DFT results

When tetragonal lanthanum dicarbide (uniaxial [110] strain of -1%) is calculated with MACE-MPA-0 (machine-learned potential), the strain energy E_s is 0.848 meV/atom and the axial stress under uniaxial loading (tensile positive) is -1.589 GPa.
We ran DFT (r2SCAN) on AlBPSb (space group No. 156) (under uniaxial strain of +2.4% in the [0001] direction, other dimensions fixed) and found that its strain energy E_s is 7.759 meV/atom and its axial stress under uniaxial loading (tensile positive) is 5.197 GPa.
We ran DFT (PBEsol) on ordered Ga₀.₅Al₀.₅N (space group No. 123) (at 10 GPa) and found that its volume strain ε_V is -3.657 %.
When wurtzite aluminum nitride (space group No. 186) is calculated with LDA (VWN), the CBM effective mass is 0.31 m_0.